## Zn$_{4}$GeO$_{6}$ in P3, no. 143
r2SCAN results
magnetization M: 0.0 μB/atom

## ScAl$_{5}$C$_{4}$O in R3m, no. 160
r2SCAN+rVV10 results
shear modulus G: 121 GPa
E-modulus: 294 GPa

## Ti2W in P-3m1
r2SCAN+rVV10 results
shear modulus G: 54 GPa
E-modulus: 147 GPa

## hafnium dioxide (HfO$_{2}$) in I4$_{1}$/amd, no. 141, temperature: 300
Boltzmann equation in PET-MAD, on a structure that the potential relaxed and DFT didn't results
off-diagonal share of the lattice thermal conductivity at 300 K in an MLIP-based BTE calculation: 2.35 %
Γ$_{4ph}$/Γ$_{total}$ of heat-carrying modes (300 K, BTE, ML potential): 8.9 %
thermal-conductivity-weighted median phonon mean free path at 300 K from the BTE with a machine-learning interatomic potential: 29.2 nm
κ$_{L}$ along a at 300 K (MLIP, BTE): 16.26 W/(m K)
MLIP-based phonon thermal conductivity in the b direction at 300 K from Boltzmann transport theory: 16.26 W/(m K)
phonon thermal conductivity along the c axis at 300 K from the BTE with an ML potential: 7.71 W/(m K)
lab value: HfO2 (phase not stated): thermal conductivity 1.7 W/(m K) (298 K, typical insulator ceramic, specific gravity 9.0), thermal conductivity 1.1 W/(m K) (298 K)

## Y$_{5}$ZnSb$_{4}$ in I4/m, no. 87
r2SCAN results
average volume per atom: 29 Å3/atom

## Zn4GaSbTe4 in R3m
HSE06+D3 results
magnetization M: 0.0 μB/atom

## Rb$_{2}$Sn$_{2}$S$_{3}$ in I2$_{1}$3, no. 199
TASK results
calculated direct–fundamental bandgap difference (TASK): 0.02 eV

## LiBaGa3N4 in P2/m
HSE06 results
calculated minimum direct energy gap: 2.38 eV

## Li2PdH3 in C2/m, spin-orbit: if heavy
linear response in r2SCAN results
electron-phonon coupling constant λ: 0.29

## BaMg$_{2}$BiSb in Pnma, no. 62
r2SCAN results
ε$_{∞}$ (r2SCAN): 10.48

## Cu$_{4}$B$_{4}$TeSe$_{7}$ in P2, no. 3, (201) slab
r2SCAN results
γ$_{surf}$: 0.4 J/m²

## ordered BeSe$_{0.8}$S$_{0.2}$ in R3m, no. 160
r2SCAN+rVV10 results
average volume per atom: 16 Å3/atom

## MgP8N14 in Cmcm, temperature: 300
r2SCAN results
proportion of heat-carrying phonon scattering due to four-phonon interactions in an r2SCAN BTE calculation at 300 K: 8.8 %
mean free path above which phonons carry half of the heat at 300 K (Boltzmann transport, r²SCAN): 31.0 nm

## CaCu$_{2}$Ga in Pna2$_{1}$, no. 33, (310) slab
r2SCAN results
WF: 3.6 eV

## Sn$_{3}$Te$_{2}$Se in Cm, no. 8
r2SCAN+rVV10 results
r2SCAN phonon thermal conductivity in the a direction at 300 K from Boltzmann transport theory: 1.17 W/(m K)
b-axis lattice thermal conductivity at 300 K from the Boltzmann transport equation with r2SCAN: 1.39 W/(m K)
phonon thermal conductivity along the c axis at 300 K from r2SCAN Boltzmann transport calculations: 1.28 W/(m K)
mean free path above which phonons carry half of the heat at 300 K (Boltzmann transport, r²SCAN): 4.9 nm
lattice contribution to the thermal conductivity at 300 K (directional average, single isotope per element, r2SCAN + BTE): 1.29 W/(m K)
proportion of heat-carrying phonon scattering due to four-phonon interactions in an r2SCAN BTE calculation at 300 K: 18.3 %

## YCdSbTe in P3m1, temperature: 900, bands: hse06, carriers: holes, doping: 19
strained cells' stresses (r2SCAN) results
longitudinal (P-wave) modulus fed into AMSET: 75 GPa

## Ag$_{2}$ZnSnO$_{4}$ in P2/m, no. 10
HSE06 results
magnetization M: 0.0 μB/atom

## MgSb2 in I4122
r2SCANh results
calculated bandgap energy: 1.6 eV

## Al$_{5}$C$_{3}$N in P6$_{3}$/mmc, no. 194
r2SCAN results
shear modulus G: 124 GPa
E-modulus: 303 GPa

## LaGeAsO$_{6}$ in P312, no. 149
HSE06 results
calculated bandgap energy: 6.0 eV

## monoclinic caesium tetraiodocadmate in P2$_{1}$/m, no. 11
r2SCAN+rVV10 results
highest Γ-point phonon frequency without LO–TO splitting: 160 cm-1
wavenumber of the most intense Raman band in the 120–400 cm⁻¹ region: 122 cm-1
absolute Raman efficiency of the dominant line in the 120–400 cm⁻¹ window: 287.7 10⁻⁹ per cm and steradian
peak area of the strongest Raman mode in the 120–400 cm⁻¹ region normalized to the area of the entire spectrum: 37 %
combined scattering efficiency of all Raman peaks from 120 to 400 cm⁻¹ (longitudinal optical phonons omitted): 369.7 10⁻⁹ per cm and steradian

## Sc$_{3}$Ru$_{4}$In in Im$\bar{3}$m, no. 229, (110) slab
r2SCAN results
γ$_{surf}$: 1.9 J/m²

## BiGe$_{2}$O$_{6}$ in P$\bar{3}$1m, no. 162, element: Bi
r2SCAN, with a core hole results
average Bi 4f7/2 core-electron binding energy (CEBE) in the core-hole approach: 156.68 eV
site-to-site spread in Bi 4f7/2 binding energy (max − min): 0.00 eV

## CaZn$_{2}$Al$_{2}$Ge$_{2}$ in P$\bar{3}$m1, no. 164
r2SCAN results
unscreened plasma frequency ω$_{p}$ from the r²SCAN functional: 3.14 eV
r2SCAN square-wire resistivity ρ (w = 8 nm, T = 300 K): 44.3 μΩ-cm
Ziman resistivity ρ$_{e}$-ph at T = 77 K (r²SCAN): 7.05 μΩ-cm
Drude mean free time of electrons at 300 K from the r2SCAN functional: 13.3 fs
r2SCAN phonon-limited TCR at 300 K: 0.353 % per K
ratio of the resistivity along the least conductive direction to that along the most conductive: 808.02